According to DFT-r2SCAN, a (01-12)-oriented rhombohedral V2Ca2SrO8 surface (R-3, No. 148) (top layer O, then Ca) has an outward relaxation of surface O atoms relative to the slab center of 0.18 Å.

According to r2SCAN with HSE06 band edges, the Li interstitial in monoclinic KH3Se2O8 (P2_1/c, No. 14) (host decomposition products as atomic reservoirs) (remark: further charges may be stable) has a formation energy E_f of the defect with charge +1 for a Fermi level at the top of the valence band of -1.65 eV.

According to r2SCAN+rVV10 with HSE06 band edges, interstitial Au in monoclinic AuRbBr4 (P2_1/c, No. 14) (remark: further charges may be stable) has a N_unpaired (q = +2) of 1, a N_unpaired (q = +1) of 0.00 and a N_unpaired (q = 0) of 1.

At the DFT-r2SCAN level, the (010) surface of ScAlN2 (Pmc21) (ending in ScN over Al) shows an occupied surface-state energy referenced to the valence band top of 0.21 eV, a depth of empty surface states below the conduction band minimum of 1.25 eV and an isotropic part of the surface stress tensor (positive for tension) of 1.3 N/m.